DFT results

Ba4Bi2O9 (No. 2)
functional: G₀W₀@r2SCAN
smallest direct quasiparticle gap from G0W0 on top of r2SCAN: 2.56 eV
direct QP gap minus fundamental QP gap (G_0W_0 from r2SCAN): 0.02 eV

palmierite-type Ba3Nb2O8
functional: G₀W₀@r2SCAN
smallest direct quasiparticle gap from G0W0 on top of r2SCAN: 6.80 eV
direct QP gap minus fundamental QP gap (G_0W_0 from r2SCAN): 0.09 eV

YBO3 (Cmcm)
functional: G₀W₀@r2SCAN
smallest direct quasiparticle gap from G0W0 on top of r2SCAN: 8.27 eV
direct QP gap minus fundamental QP gap (G_0W_0 from r2SCAN): 0.02 eV

Ga2O3 (No. 9)
functional: G₀W₀@r2SCAN
smallest direct quasiparticle gap from G0W0 on top of r2SCAN: 4.90 eV
direct QP gap minus fundamental QP gap (G_0W_0 from r2SCAN): 0.00 eV
expt.: Ga2O3 (β, C2/m): smallest direct gap 4.9 eV (ARPES)